Simulation summary

compound & symmetry & case & method & result & measured \\
\hline
NaLiSn$_{2}$N$_{2}$ & #8 & - & hybrid DFT (HSE06) & calculated electronic band gap 1.67 eV & - \\
TaO$_{2}$F & #155 & - & hybrid DFT (HSE06) & calculated electronic band gap 4.83 eV & TaO2F (Pm-3m): optical gap 4.1 eV (powder, diffuse reflectance) \\
CaMgAl$_{2}$Te$_{2}$S$_{3}$ & #156 & Be substitutional on Al & the study of a defect (r²SCAN+rVV10, against HSE06's band edges, with one trapped carrier's self-interaction removed) & ΔH$_{f}$ of the defect at E$_{F}$ = E$_{VBM}$ + E$_{g}$/2 in its most favorable growth limit 0.49 eV & - \\
Cu2Al2TeS3 & C2 & - & DFT (r2SCAN) & enthalpy of formation -0.80 eV atom⁻¹ & - \\
AcBi$_{12}$Sc$_{11}$O$_{36}$ & #1 & - & r²SCANh & enthalpy of formation -2.53 eV atom⁻¹ & - \\
BeTe & #136 & - & hybrid DFT (HSE06) & calculated smallest valence-to-conduction band separation at the same k-point 2.90 eV & BeTe (zinc blende, F-43m): smallest direct gap 4.1 eV (300 K, optical reflection) \\
PaW$_{2}$ & #227 & - & DFT (r2SCAN) & enthalpy of formation 0.20 eV atom⁻¹ & - \\
(11$\bar{2}$0) VWMnFe$_{3}$Al$_{2}$ surface & #160 & without spin polarization & DFT (r2SCAN) & WF 4.81 eV & - \\